Relaxed structures from a DFT study of these cases:
- N on O's site with added F near the interface of amorphous HfO2 on amorphous In2O3
- N on O's site near the interface of amorphous HfO2 on amorphous In2O3

They can include metastable forms and reference structures, such as a clean host or a free molecule. Learned potentials proposed many of the starting structures, and made any amorphous part.

A periodic cell (FHf40In52NO157, charge +2), relaxed in r2SCAN:
251
Lattice="11 0 0 0 11 0 0 0 26.2338" pbc="T T T"
O 10.9 9.508 0.007
O 9.539 7.151 0.246
Hf 7.727 8.165 0.195
Hf 5.631 5.485 0.324
O 5.868 9.487 0.256
O 0.02 4.584 0.429
In 1.855 5.687 0.502
O 3.934 6.455 0.511
In 9.854 0.252 0.617
O 1.101 0.839 0.579
O 7.761 0.897 0.733
O 2.743 3.692 1
O 2.794 9.645 1.139
In 5.766 0.368 1.389
In 0.791 2.916 1.429
In 4.368 8.299 1.383
O 3.809 1.279 1.592
O 6.547 7.187 1.627
O 8.697 9.355 1.64
O 9.945 1.988 1.894
In 10.728 8.32 1.864
In 7.976 2.883 2.044
O 5.593 4.63 2.111
O 1.494 7.187 2.061
In 2.157 0.157 2.452
O 6.142 2.046 2.622
In 4.213 3.093 2.676
O 1.028 4.774 2.929
O 0.222 10.181 3.046
O 8.255 4.712 3.134
O 5.68 10.182 3.217
O 1.419 1.968 3.315
In 7.544 9.195 3.316
O 4.311 7.488 3.361
In 6.475 5.977 3.453
In 10.171 5.37 3.653
O 10.023 7.486 3.729
In 2.423 6.419 3.761
In 10.331 1.391 3.919
O 8.296 1.961 4.066
O 3.5 4.523 4.186
In 6.414 0.945 4.542
O 7.13 7.62 4.5
O 2.72 10.514 4.465
O 4.419 2.051 4.585
O 10.428 3.413 4.726
In 1.561 3.633 4.7
In 4.294 9.039 4.822
O 7.987 10.412 4.931
In 0.794 9.493 4.974
O 2.275 7.984 5.224
In 8.314 3.607 5.437
O 6.428 5.061 5.415
O 1.233 5.593 5.59
In 8.906 7.526 5.634
O 10.792 0.424 5.698
O 9.25 5.506 5.729
In 4.844 3.752 5.801
In 3.301 0.952 5.962
O 5.2 10.729 6.117
O 6.732 2.415 6.176
O 10.365 8.818 6.45
O 1.832 2.588 6.468
O 4.629 7.95 6.63
In 9.053 10.531 6.67
In 2.627 6.692 6.98
In 10.741 4.982 7.103
In 6.006 6.351 7.148
O 4.184 5.21 7.239
O 7.583 7.873 7.22
F 1.862 9.748 7.208
O 4.27 2.375 7.397
O 9.652 3.088 7.42
N 2.141 0.146 7.572
In 0.298 1.599 7.55
In 6.021 1.335 7.795
In 5.77 9.323 7.868
O 1.57 4.955 8.144
O 7.452 10.768 8.083
O 10.157 6.586 8.408
O 10.222 10.973 8.399
In 2.962 3.53 8.509
O 7.287 5.129 8.595
O 1.753 7.561 8.649
In 0.151 8.87 8.623
O 4.712 10.926 8.98
In 8.216 7.102 9.133
O 5.914 7.614 9.109
In 8.666 3.442 9.321
O 1.502 2.111 9.396
O 6.621 2.359 9.542
In 2.612 0.257 9.705
In 0.8 5.932 9.81
O 9.41 8.828 9.763
O 10.44 4.299 9.931
In 8.649 10.804 10
In 5.995 4.439 10.142
O 4.008 4.081 10.195
O 1.282 9.827 10.347
O 9.309 1.776 10.613
In 5.593 0.807 10.78
O 6.629 9.97 10.838
In 0.327 2.829 11.101
O 7.851 7.26 11.228
In 5.62 7.957 11.151
O 7.792 4.217 11.281
O 3.509 7.392 11.283
O 3.625 0.969 11.367
O 1.635 4.728 11.536
O 0.368 7.113 11.459
O 5.684 5.846 11.7
In 9.605 8.241 11.868
In 1.904 8.553 11.869
In 3.629 5.365 11.966
O 8.956 10.276 12.091
In 8.262 2.556 12.421
O 6.661 1.216 12.469
In 7.619 5.79 12.737
O 1.033 1.653 12.777
O 10.191 3.659 12.852
In 3.083 2.157 12.985
In 0.188 5.492 12.985
O 4.419 3.669 13.123
O 5.76 8.65 13.167
In 7.065 10.269 13.164
O 0.159 8.991 13.307
O 9.441 6.74 13.446
O 3.041 9.043 13.552
In 10.206 10.792 13.667
O 9.241 1.58 14.028
O 7.191 3.462 14.184
O 3.929 6.071 14.153
O 1.501 4.051 14.254
O 3.668 0.983 14.591
Hf 0.133 2.65 14.562
O 6.638 5.985 14.553
Hf 4.444 8.067 14.682
O 8.776 9.35 14.656
Hf 5.367 4.273 14.815
O 0.774 6.483 14.774
In 2.207 10.459 14.775
O 6.886 0.327 15.125
O 0.487 0.566 15.169
Hf 10.392 7.934 15.165
Hf 2.409 5.499 15.531
Hf 7.933 2.193 15.628
O 9.672 3.588 15.671
O 6.164 8.414 15.718
O 1.095 8.927 15.764
O 3.568 3.837 15.919
O 3.804 9.752 16.087
Hf 4.912 0.627 16.202
O 9.145 6.457 16.223
O 5.881 2.582 16.256
O 3.307 7.209 16.313
Hf 7.098 6.787 16.411
Hf 8.046 10.049 16.489
O 9.163 0.763 16.589
O 0.932 2.492 16.58
O 5.668 5.325 16.713
O 9.902 9.06 16.935
Hf 9.372 4.713 17.295
Hf 0.104 0.874 17.435
O 1.776 5.069 17.397
Hf 2.312 8.599 17.364
O 8.023 3.201 17.493
O 6.265 10.767 17.487
O 3.61 1.138 17.617
Hf 2.583 3.142 17.662
O 7.593 8.382 17.666
Hf 6.242 3.978 18.03
O 1.345 10.387 17.999
O 0.759 7.479 18.106
O 7.635 5.616 18.241
O 4.415 3.4 18.568
O 10.622 4.49 18.779
O 8.549 10.297 18.826
O 10.056 1.625 19.035
O 1.491 1.716 18.961
Hf 10.152 8.646 18.957
Hf 6.589 9.701 19.136
O 3.187 9.084 19.178
Hf 1.251 5.848 19.349
Hf 2.921 0.184 19.409
O 5.832 7.882 19.401
O 3.185 6.285 19.597
O 2.147 3.92 19.65
O 9.043 7.29 19.85
O 4.971 10.746 19.919
Hf 0.236 2.981 20.147
O 6.129 4.499 20.086
Hf 7.151 6.434 20.203
Hf 8.955 0.61 20.433
O 10.545 10.017 20.358
Hf 4.101 3.697 20.536
Hf 4.038 7.712 20.516
O 7.218 1.828 20.585
O 0.466 7.537 20.574
O 3.673 1.727 20.793
O 7.209 10.276 21.057
O 0.303 4.977 21.171
O 1.97 10.777 21.236
O 9.592 2.522 21.346
O 8.453 5.173 21.256
Hf 5.641 0.807 21.538
O 5.495 6.684 21.504
Hf 7.475 3.518 21.823
Hf 9.905 6.58 21.836
Hf 0.886 9.15 21.787
O 1.107 2.519 21.997
O 3.211 4.748 21.995
O 7.827 7.614 21.984
O 2.791 8.097 22.046
O 5.388 2.878 22.149
O 9.307 0.179 22.396
O 10.031 8.566 22.651
O 4.278 10.957 22.738
Hf 2.493 1.103 22.836
Hf 8.064 9.594 22.892
Hf 1.331 4.489 23.012
O 6.483 4.812 23.182
O 0.685 6.521 23.17
Hf 10.249 1.828 23.29
Hf 6.503 6.831 23.368
O 6.803 0.347 23.525
O 8.22 2.811 23.514
Hf 4.468 4.417 23.615
O 6.184 8.859 23.634
O 0.825 0.625 23.805
O 3.023 2.847 23.829
O 1.19 9.071 23.845
O 9.252 6.305 23.879
O 10.77 3.707 24.005
O 4.579 6.457 23.954
Hf 2.657 7.34 24.01
O 2.506 5.256 24.517
Hf 5.057 10.335 24.533
Hf 10.495 7.902 24.68
O 8.612 9.046 24.801
O 3.158 0.444 24.875
O 3.561 8.928 24.93
O 9.391 1.176 25.031
Hf 7.457 1.806 25.105
In 9.43 4.796 25.349
O 6.922 6.576 25.398
O 5.013 3.896 25.505
O 5.512 1.149 25.587
O 1.301 7.388 25.604
Hf 1.82 10.1 25.585
In 3.576 2.255 25.878
O 7.855 3.65 26.206

A periodic cell (FHf40In52NO157, charge +6), relaxed in r2SCAN:
251
Lattice="11 0 0 0 11 0 0 0 26.2338" pbc="T T T"
O 10.917 9.476 0.036
Hf 7.759 8.172 0.227
Hf 5.623 5.373 0.268
O 9.537 7.146 0.266
O 5.853 9.471 0.277
O 0.001 4.56 0.549
In 1.881 5.616 0.52
O 3.959 6.389 0.519
In 9.797 0.19 0.596
O 1.13 0.805 0.572
O 7.74 0.894 0.735
O 2.762 3.65 1.013
O 2.731 9.584 1.165
In 0.816 2.82 1.349
In 4.348 8.266 1.318
In 5.778 0.327 1.417
O 3.839 1.256 1.619
O 8.709 9.384 1.703
O 6.658 7.333 1.802
O 9.965 1.919 1.859
In 10.74 8.376 1.914
In 7.994 2.8 2.009
O 5.618 4.576 2.072
O 1.493 7.161 2.066
In 2.185 0.149 2.454
O 6.171 1.994 2.677
In 4.25 3.046 2.75
O 8.378 4.669 2.915
O 1.179 4.91 2.999
O 0.286 10.203 3.162
O 1.47 2.009 3.29
In 6.674 5.839 3.339
O 4.263 7.515 3.312
In 7.45 9.005 3.325
O 5.68 10.154 3.294
In 10.216 5.311 3.534
O 9.989 7.412 3.646
In 2.479 6.459 3.842
In 10.382 1.36 3.856
O 8.352 1.942 4.102
O 3.598 4.474 4.31
O 2.809 10.588 4.466
In 6.474 0.908 4.575
O 7.182 7.405 4.631
O 4.485 1.988 4.684
O 10.525 3.411 4.663
In 1.645 3.619 4.746
In 4.295 9.043 4.757
O 7.907 10.271 4.979
In 0.961 9.677 5.146
O 6.574 4.818 5.245
O 2.344 8.05 5.316
In 8.465 3.527 5.519
In 9.134 7.547 5.582
O 10.69 0.525 5.718
O 9.356 5.506 5.699
O 1.432 5.576 5.708
In 4.948 3.659 5.894
In 3.343 0.876 6.067
O 5.188 10.687 6.249
O 6.829 2.338 6.258
O 1.891 2.467 6.543
O 4.782 7.815 6.482
O 10.485 8.889 6.453
In 6.371 6.413 6.601
In 9.04 10.494 6.663
In 2.841 6.699 7.037
In 10.846 5.096 7.148
O 7.739 8.054 7.147
F 1.876 10.633 7.106
O 9.681 3.214 7.433
O 4.629 5.2 7.436
In 0.206 1.651 7.493
O 4.299 2.199 7.517
In 5.936 9.272 7.634
In 6.193 1.436 7.978
O 1.774 4.958 8.208
O 7.502 10.818 8.23
O 7.444 5.401 8.375
O 10.26 6.74 8.369
O 10.303 10.993 8.36
In 2.839 3.266 8.547
O 1.872 7.642 8.61
In 0.263 8.93 8.575
O 3.902 9.822 8.766
In 8.264 7.277 9.098
O 6.052 7.929 9.181
O 1.338 2.01 9.415
O 6.566 2.846 9.448
In 8.598 3.71 9.353
In 5.69 4.9 9.403
N 3.908 10.752 9.547
O 5.011 0.383 9.687
O 9.463 8.927 9.747
O 10.458 4.471 9.846
In 0.924 6.038 9.781
In 8.883 10.969 9.96
O 4.05 3.818 10.183
O 9.298 1.937 10.537
O 1.073 9.754 10.523
In 1.947 0.524 10.804
In 0.203 2.995 11.081
In 5.443 7.878 11.12
In 5.215 2.29 11.222
O 3.373 7.286 11.234
O 7.76 7.398 11.203
O 7.816 4.289 11.305
O 5.606 5.789 11.33
O 0.285 7.075 11.443
O 1.625 4.712 11.535
O 3.446 1.399 11.815
In 9.551 8.281 11.839
In 3.631 5.293 11.937
In 1.823 8.432 11.965
O 8.759 10.302 12.001
O 6.711 1.157 12.056
In 8.234 2.605 12.401
O 0.749 1.393 12.511
In 7.554 5.851 12.609
O 10.176 3.661 12.878
In 0.089 5.519 12.938
O 4.588 3.606 12.993
O 5.665 8.83 12.952
In 6.987 10.402 13.23
O 0.085 8.992 13.277
O 9.375 6.777 13.41
In 2.893 2.455 13.513
O 3.013 9.06 13.535
In 10.215 10.86 13.473
O 9.141 1.565 14.008
O 3.895 6.034 14.052
O 7.139 3.388 14.178
O 1.49 3.868 14.185
O 6.572 6.002 14.423
Hf 10.955 2.612 14.612
Hf 4.431 8.074 14.641
O 8.771 9.409 14.612
O 3.582 0.974 14.723
O 0.731 6.392 14.729
Hf 5.405 4.285 14.805
In 2.161 10.427 14.822
O 6.819 0.365 15.103
O 0.435 0.569 15.091
Hf 10.339 7.943 15.123
Hf 2.394 5.495 15.504
O 6.178 8.431 15.566
Hf 7.874 2.186 15.676
O 9.598 3.6 15.678
O 1.075 8.854 15.734
O 3.537 3.784 15.756
O 3.808 9.71 16.078
O 9.104 6.447 16.172
O 3.301 7.19 16.223
Hf 4.883 0.607 16.267
O 5.856 2.584 16.292
Hf 7.085 6.81 16.344
Hf 8.046 10.037 16.465
O 9.136 0.77 16.578
O 0.869 2.475 16.564
O 5.675 5.331 16.64
O 9.866 9.02 16.908
Hf 9.323 4.739 17.331
O 1.815 5.049 17.363
Hf 2.295 8.561 17.364
Hf 0.07 0.854 17.451
O 8.001 3.205 17.529
O 6.283 10.754 17.479
O 7.535 8.368 17.618
O 3.607 1.144 17.667
Hf 2.536 3.104 17.669
O 1.355 10.367 17.925
Hf 6.216 4.002 18.025
O 0.751 7.45 18.105
O 7.599 5.64 18.213
O 4.362 3.475 18.513
O 10.618 4.491 18.764
O 8.557 10.255 18.813
O 1.463 1.692 18.941
O 10.034 1.606 19.036
Hf 10.137 8.622 18.959
Hf 6.589 9.675 19.136
O 3.157 9.053 19.17
Hf 2.905 0.151 19.425
Hf 1.242 5.832 19.366
O 5.825 7.859 19.409
O 2.115 3.891 19.634
O 3.176 6.267 19.599
O 9.017 7.282 19.845
O 4.96 10.7 19.915
O 6.109 4.488 20.073
Hf 0.208 2.964 20.155
Hf 7.138 6.416 20.222
O 10.556 9.989 20.346
Hf 8.94 0.583 20.439
Hf 4.08 3.681 20.508
Hf 4.023 7.699 20.524
O 7.207 1.798 20.582
O 0.45 7.502 20.585
O 3.67 1.706 20.76
O 7.213 10.245 21.051
O 0.292 4.947 21.181
O 8.45 5.144 21.241
O 1.959 10.751 21.241
O 9.577 2.496 21.35
Hf 5.629 0.783 21.53
O 5.489 6.688 21.528
Hf 7.472 3.49 21.817
Hf 0.872 9.12 21.798
Hf 9.889 6.55 21.852
O 1.086 2.485 21.999
O 3.195 4.721 21.975
O 7.826 7.575 22.007
O 5.374 2.868 22.13
O 2.777 8.069 22.057
O 9.312 0.148 22.394
O 10.023 8.535 22.661
O 4.267 10.934 22.735
Hf 2.484 1.08 22.839
Hf 8.059 9.572 22.9
Hf 1.326 4.444 23.026
O 6.489 4.795 23.185
O 0.681 6.486 23.182
Hf 10.239 1.802 23.298
Hf 6.511 6.807 23.409
O 6.788 0.327 23.512
O 8.219 2.78 23.502
Hf 4.462 4.384 23.572
O 6.193 8.834 23.658
O 0.825 0.587 23.825
O 3.007 2.825 23.822
O 9.241 6.278 23.912
O 1.181 9.026 23.87
O 4.581 6.42 23.963
Hf 2.659 7.308 24.018
O 10.78 3.671 24.055
O 2.51 5.22 24.518
Hf 5.057 10.316 24.529
Hf 10.479 7.876 24.701
O 8.627 9.056 24.825
O 3.166 0.423 24.876
O 9.369 1.147 25.03
O 3.549 8.893 24.969
Hf 7.437 1.793 25.087
In 9.447 4.772 25.399
O 5.016 3.826 25.458
O 6.885 6.591 25.477
O 5.512 1.11 25.598
O 1.278 7.289 25.617
Hf 1.813 10.099 25.568
In 3.595 2.219 25.883
O 7.825 3.637 26.184

A periodic cell (FHf40In52NO157, charge +6), relaxed in r2SCAN:
251
Lattice="11 0 0 0 11 0 0 0 26.2338" pbc="T T T"
Hf 5.854 5.165 0.283
O 9.626 7.103 0.253
Hf 7.836 8.163 0.288
O 5.86 9.386 0.278
In 2.048 5.567 0.427
O 4.184 6.236 0.391
O 1.091 0.78 0.566
O 10.92 4.527 0.627
In 9.805 0.14 0.652
O 7.722 0.893 0.766
O 2.748 3.602 0.922
O 2.841 9.734 1.034
In 4.168 8.15 1.155
In 0.876 2.736 1.371
In 5.741 0.228 1.456
O 3.815 1.28 1.648
In 0.113 8.275 1.72
O 8.821 9.426 1.695
O 2.004 7.234 1.838
O 9.953 1.923 1.884
O 6.966 7.356 1.915
In 7.915 2.716 2.058
O 5.574 4.546 2.151
In 2.211 0.126 2.454
In 10.273 5.086 2.62
O 6.099 1.921 2.701
In 4.213 3.032 2.819
O 8.294 4.647 2.794
O 1.326 4.786 2.928
O 0.481 9.963 3.054
O 4.539 7.385 3.198
O 10.467 7.051 3.275
O 5.757 10.099 3.331
O 1.419 1.937 3.365
In 6.661 5.918 3.36
In 7.626 8.995 3.375
In 2.683 6.357 3.584
In 10.319 1.461 3.906
O 8.275 1.938 4.144
O 10.342 3.577 4.478
O 3.466 4.515 4.465
O 2.945 10.489 4.492
In 6.41 0.933 4.627
O 7.949 7.314 4.577
O 4.448 2.067 4.745
In 4.437 8.917 4.661
In 1.421 3.736 4.785
In 1.08 9.607 5.036
O 7.77 10.306 5.02
O 6.511 4.936 5.215
O 2.488 7.814 5.198
In 10.088 6.853 5.253
In 8.43 3.557 5.521
O 10.64 0.327 5.578
O 0.812 5.6 5.915
In 4.921 3.781 5.953
In 3.293 0.917 6.06
O 5.343 7.837 6.214
O 10.646 8.634 6.238
O 6.714 2.481 6.298
O 8.992 5.48 6.35
In 7.089 6.591 6.411
O 5.224 10.829 6.424
O 1.746 2.499 6.517
In 9.03 10.057 6.532
In 2.513 6.484 6.907
F 1.728 10.685 6.996
In 0.12 1.483 7.378
O 9.579 2.979 7.446
O 4.136 5.143 7.421
O 7.939 8.321 7.456
O 4.132 2.111 7.63
In 10.585 4.889 7.675
In 5.947 9.202 7.684
In 6.062 1.327 7.883
O 10.128 10.824 8.195
O 1.563 4.959 8.441
O 1.932 7.738 8.446
In 0.209 8.873 8.379
O 3.624 9.726 8.37
O 7.256 5.56 8.484
In 2.826 3.37 8.573
O 10.409 6.854 8.573
O 7.167 10.731 8.633
In 5.3 5.69 9.208
In 8.476 7.252 9.206
O 5.401 7.833 9.175
O 6.395 2.683 9.366
In 8.192 3.648 9.382
O 1.286 2.027 9.469
N 3.223 10.016 9.459
O 1.949 10.15 9.701
O 9.994 4.557 9.788
In 1.192 6.371 9.953
O 9.796 9.043 10.004
In 8.798 10.927 9.972
O 4.073 4.18 10.122
O 3.983 10.261 10.449
O 9.186 1.916 10.552
In 0.041 3.101 10.868
In 2.017 0.807 11.078
O 2.91 7.31 11.138
O 7.691 7.51 11.074
In 5.397 2.809 11.224
In 4.946 8.18 11.153
O 7.302 4.157 11.42
O 5.373 6.142 11.386
O 1.446 4.709 11.474
O 0.195 7.071 11.628
O 3.538 1.87 11.791
In 3.48 5.327 11.905
In 9.432 8.255 11.992
O 8.627 10.305 12.105
O 6.564 1.343 12.181
O 0.629 1.205 12.524
In 8.232 2.611 12.468
In 7.191 5.995 12.501
O 10.162 3.525 12.793
In 10.779 5.449 12.95
In 1.775 7.838 12.884
O 5.677 8.87 12.963
O 4.671 3.915 13.067
In 6.818 10.569 13.199
O 9.047 6.614 13.344
O 0.006 8.945 13.406
O 3.143 9.216 13.536
In 10.147 10.827 13.519
In 3.107 2.643 13.697
O 3.339 6.434 13.779
O 9.144 1.564 14.071
O 1.459 3.857 14.182
O 7.267 3.542 14.297
O 6.14 6.23 14.4
Hf 0.002 2.537 14.636
O 0.656 6.452 14.589
O 3.683 1.009 14.741
Hf 4.564 8.108 14.697
O 8.859 9.347 14.767
Hf 5.537 4.321 14.914
In 2.241 10.487 14.906
O 6.86 0.393 15.144
O 0.429 0.487 15.123
Hf 10.418 8.09 15.345
Hf 2.327 5.541 15.467
O 3.589 3.906 15.626
Hf 7.932 2.207 15.732
O 9.702 3.623 15.682
O 6.285 8.533 15.656
O 1.292 8.761 15.681
O 3.905 9.706 16.108
O 9.172 6.527 16.217
O 3.443 7.104 16.238
Hf 4.955 0.601 16.326
O 5.91 2.595 16.349
Hf 7.157 6.916 16.439
Hf 8.092 10.071 16.541
O 9.156 0.827 16.619
O 0.933 2.368 16.556
O 5.818 5.344 16.696
O 10.097 9.365 17.002
Hf 9.376 4.757 17.334
O 1.75 5.015 17.299
Hf 2.395 8.495 17.39
Hf 0.102 0.728 17.47
O 6.319 10.738 17.53
O 8.077 3.222 17.558
O 3.679 1.206 17.69
Hf 2.527 3.077 17.713
O 7.755 8.364 17.7
O 1.586 10.38 17.829
O 0.729 7.447 18.032
Hf 6.289 4 18.088
O 7.676 5.643 18.265
O 4.37 3.568 18.482
O 10.633 4.461 18.768
O 1.493 1.658 18.946
O 8.545 10.303 18.863
Hf 10.085 8.61 18.955
O 10.082 1.561 19.061
O 3.224 9.036 19.188
Hf 6.615 9.651 19.187
Hf 1.231 5.824 19.348
Hf 2.959 0.126 19.421
O 5.855 7.827 19.367
O 3.159 6.285 19.495
O 2.125 3.879 19.616
O 9.025 7.267 19.92
O 5.004 10.713 19.918
O 6.141 4.453 20.105
Hf 0.223 2.933 20.168
Hf 7.158 6.404 20.272
O 10.609 9.968 20.286
Hf 8.956 0.591 20.468
Hf 4.114 3.663 20.503
O 0.471 7.469 20.529
Hf 4.062 7.635 20.507
O 7.241 1.798 20.61
O 3.701 1.702 20.763
O 7.226 10.233 21.092
O 0.31 4.91 21.161
O 1.99 10.735 21.22
O 8.474 5.106 21.257
O 9.6 2.482 21.39
O 5.51 6.65 21.512
Hf 5.662 0.771 21.556
Hf 9.917 6.515 21.841
Hf 0.905 9.086 21.751
Hf 7.501 3.479 21.875
O 3.218 4.715 21.936
O 1.105 2.458 21.995
O 7.829 7.54 22.046
O 2.788 8.047 22
O 5.403 2.861 22.146
O 9.363 0.115 22.407
O 10.051 8.501 22.618
O 4.304 10.902 22.729
Hf 2.527 1.066 22.819
Hf 8.105 9.531 22.918
Hf 1.352 4.414 23.003
O 0.713 6.453 23.13
O 6.516 4.791 23.227
Hf 10.266 1.762 23.337
O 6.823 0.339 23.542
Hf 6.498 6.809 23.451
O 8.272 2.805 23.577
Hf 4.475 4.385 23.566
O 6.216 8.839 23.645
O 0.867 0.572 23.838
O 3.028 2.818 23.782
O 1.209 9.002 23.817
O 9.282 6.227 23.893
O 4.563 6.433 23.87
Hf 2.653 7.291 23.963
O 10.846 3.632 24.102
O 2.548 5.192 24.486
Hf 5.076 10.269 24.553
Hf 10.523 7.823 24.669
O 3.202 0.431 24.822
O 8.667 9.005 24.813
O 3.553 8.862 24.939
O 9.379 1.109 25.067
Hf 7.436 1.732 25.105
In 9.414 4.702 25.328
O 5.065 3.743 25.417
O 6.926 6.582 25.511
Hf 1.809 10.143 25.493
O 5.521 1.036 25.644
O 1.297 7.23 25.575
In 3.642 2.18 25.87
O 7.736 3.677 26.204
O 10.955 9.459 26.185

A periodic cell (FHf40In52NO157, charge +5, net moment 1 μB), relaxed in r2SCAN:
251
Lattice="11 0 0 0 11 0 0 0 26.2338" pbc="T T T"
O 9.614 7.08 0.239
Hf 5.843 5.166 0.294
Hf 7.825 8.155 0.29
O 5.858 9.382 0.268
In 2.037 5.565 0.441
O 4.175 6.237 0.389
O 1.087 0.775 0.561
O 10.924 4.528 0.644
In 9.807 0.133 0.656
O 7.725 0.876 0.762
O 2.74 3.597 0.916
O 2.842 9.739 1.033
In 4.161 8.149 1.163
In 0.87 2.731 1.377
In 5.742 0.223 1.459
O 3.815 1.28 1.649
In 0.094 8.278 1.741
O 8.833 9.401 1.69
O 1.986 7.239 1.836
O 9.949 1.911 1.889
O 6.948 7.354 1.907
In 7.919 2.72 2.053
O 5.564 4.551 2.16
In 2.208 0.128 2.462
O 6.106 1.919 2.686
O 8.292 4.68 2.694
In 10.283 5.085 2.659
In 4.218 3.029 2.833
O 1.342 4.792 2.927
O 0.468 9.977 3.052
O 4.521 7.401 3.193
O 10.464 7.056 3.305
O 5.778 10.095 3.324
O 1.406 1.945 3.359
In 6.679 5.915 3.361
In 7.645 9.001 3.39
In 2.671 6.372 3.595
In 10.303 1.468 3.924
O 8.27 1.998 4.137
O 10.341 3.609 4.467
O 3.468 4.532 4.481
O 2.942 10.504 4.473
In 6.432 0.942 4.628
O 7.936 7.312 4.578
O 4.459 2.075 4.736
In 4.425 8.938 4.652
In 1.432 3.738 4.792
In 1.053 9.638 5.047
O 7.874 10.357 4.97
O 6.519 4.941 5.216
O 2.467 7.834 5.183
In 10.095 6.885 5.297
O 10.636 0.358 5.6
In 8.446 3.569 5.567
O 0.824 5.607 5.916
In 4.925 3.786 5.972
In 3.326 0.905 6.079
O 5.307 7.86 6.216
O 6.74 2.494 6.306
O 10.623 8.671 6.271
O 5.279 10.861 6.338
O 8.993 5.505 6.378
In 7.056 6.604 6.416
O 1.775 2.48 6.497
In 8.969 10.079 6.62
In 2.546 6.497 6.894
F 1.757 10.618 6.938
In 0.154 1.502 7.392
O 9.607 2.997 7.444
O 4.181 5.201 7.426
O 7.876 8.313 7.454
O 4.194 2.229 7.555
In 10.608 4.898 7.69
In 5.841 9.23 7.716
In 6.068 1.327 7.872
O 10.181 10.854 8.214
O 1.593 4.964 8.434
O 2.012 7.747 8.435
In 0.316 8.938 8.401
O 7.255 5.561 8.504
O 3.871 10.292 8.471
O 7.296 10.744 8.464
In 2.855 3.38 8.595
O 10.47 6.877 8.559
In 5.305 5.768 9.237
In 8.525 7.265 9.167
O 5.363 7.885 9.223
O 1.308 2.057 9.432
O 6.456 2.585 9.421
In 8.19 3.675 9.411
N 3.242 9.881 9.496
O 1.904 10.168 9.592
O 10.016 4.547 9.806
In 1.21 6.379 9.94
In 8.827 10.95 9.943
O 9.794 9.05 9.966
O 4.125 4.202 10.118
O 9.191 1.926 10.572
O 3.814 10.149 10.699
In 0.075 3.062 10.884
In 2.079 0.731 10.992
O 7.749 7.461 11.042
In 5.399 2.789 11.228
O 2.855 7.247 11.17
In 4.801 8.249 11.192
O 7.285 4.178 11.44
O 5.347 6.214 11.425
O 1.445 4.697 11.48
O 0.172 7.065 11.608
O 3.501 1.934 11.737
In 3.484 5.299 11.911
In 9.438 8.269 11.957
O 8.635 10.315 12.076
O 6.555 1.345 12.234
O 0.659 1.214 12.433
In 8.223 2.621 12.472
In 7.175 6.044 12.503
O 10.157 3.522 12.809
In 10.742 5.453 12.91
In 1.748 7.798 12.904
O 5.704 8.842 13
O 4.671 3.898 13.085
In 6.843 10.546 13.206
O 9.048 6.661 13.377
O 0.003 8.962 13.383
In 10.186 10.863 13.44
O 3.151 9.144 13.554
In 3.088 2.615 13.661
O 3.368 6.389 13.807
O 9.142 1.557 14.067
O 1.466 3.841 14.19
O 7.266 3.546 14.318
O 6.144 6.228 14.43
O 0.66 6.451 14.547
Hf 10.995 2.544 14.638
O 3.682 0.991 14.719
Hf 4.583 8.068 14.699
O 8.838 9.362 14.742
Hf 5.523 4.309 14.923
In 2.244 10.459 14.88
O 0.448 0.497 15.075
O 6.854 0.386 15.153
Hf 10.381 8.086 15.298
Hf 2.321 5.523 15.459
Hf 7.923 2.195 15.73
O 9.699 3.617 15.692
O 3.577 3.887 15.654
O 6.283 8.522 15.702
O 1.263 8.75 15.667
O 3.894 9.697 16.109
O 9.168 6.517 16.221
O 3.423 7.093 16.249
Hf 4.945 0.58 16.315
O 5.903 2.585 16.353
Hf 7.152 6.9 16.46
Hf 8.087 10.06 16.53
O 9.158 0.817 16.614
O 0.921 2.359 16.562
O 5.805 5.332 16.714
O 10.082 9.345 16.976
Hf 9.371 4.747 17.34
O 1.734 5.008 17.299
Hf 2.372 8.49 17.373
Hf 0.095 0.726 17.466
O 6.31 10.727 17.531
O 8.073 3.209 17.56
O 3.672 1.192 17.683
Hf 2.527 3.074 17.702
O 7.78 8.353 17.716
O 1.57 10.376 17.822
O 0.719 7.44 18.041
Hf 6.283 3.983 18.092
O 7.672 5.629 18.273
O 4.367 3.546 18.489
O 10.626 4.451 18.776
O 1.492 1.65 18.945
Hf 10.059 8.598 18.933
O 8.541 10.306 18.856
O 10.082 1.551 19.061
O 3.205 9.024 19.177
Hf 6.614 9.64 19.182
Hf 1.226 5.816 19.349
Hf 2.95 0.115 19.413
O 5.851 7.814 19.353
O 3.156 6.268 19.508
O 2.121 3.87 19.613
O 9.021 7.253 19.923
O 4.994 10.688 19.923
O 6.132 4.444 20.11
Hf 0.224 2.922 20.167
Hf 7.151 6.394 20.276
O 10.596 9.948 20.274
Hf 8.954 0.581 20.466
Hf 4.105 3.65 20.506
O 0.467 7.451 20.535
Hf 4.055 7.635 20.498
O 7.233 1.785 20.605
O 3.696 1.687 20.76
O 7.224 10.22 21.087
O 0.306 4.896 21.164
O 1.978 10.728 21.216
O 8.468 5.094 21.256
O 9.597 2.471 21.383
O 5.503 6.654 21.51
Hf 5.656 0.755 21.556
Hf 0.896 9.074 21.743
Hf 9.912 6.503 21.841
Hf 7.491 3.466 21.869
O 3.21 4.7 21.941
O 1.1 2.45 21.999
O 7.823 7.529 22.047
O 2.784 8.04 21.996
O 5.395 2.844 22.147
O 9.361 0.104 22.405
O 10.046 8.492 22.616
O 4.295 10.889 22.727
Hf 2.519 1.054 22.82
Hf 8.099 9.522 22.918
Hf 1.343 4.405 23.009
O 0.709 6.444 23.129
O 6.505 4.781 23.216
Hf 10.257 1.759 23.338
O 6.814 0.322 23.537
Hf 6.492 6.798 23.451
O 8.258 2.772 23.558
Hf 4.467 4.374 23.572
O 6.209 8.827 23.643
O 0.861 0.568 23.841
O 3.023 2.806 23.786
O 1.204 8.997 23.813
O 9.278 6.221 23.89
O 4.556 6.423 23.868
Hf 2.647 7.282 23.962
O 10.829 3.632 24.105
O 2.543 5.183 24.487
Hf 5.072 10.261 24.555
Hf 10.518 7.819 24.668
O 3.199 0.423 24.823
O 8.662 8.999 24.811
O 3.547 8.854 24.937
O 9.379 1.101 25.066
Hf 7.436 1.726 25.108
O 5.058 3.743 25.425
In 9.417 4.73 25.363
O 6.921 6.571 25.507
Hf 1.805 10.136 25.497
O 5.519 1.031 25.642
O 1.291 7.219 25.567
In 3.638 2.172 25.877
O 7.734 3.659 26.181
O 10.952 9.445 26.187
